Computed values

- low-density a-InGaZnO4 (ρ = 5.53 g/cm³), O atom (bonded to 1 In, 1 Ga and 1 Zn; 3.28 Å from the defect) at interstitial H (charge -1; as H on metal; nearest metals In at 1.9 Å, In at 2.3 Å, Ga at 3.2 Å, In at 3.2 Å and In at 3.3 Å): HSE06 on r2SCAN geometries (remark: such values missed their lab check; a learned potential made the glass; usually not the lowest form at this charge) ¹⁷O C_Q 6.06 MHz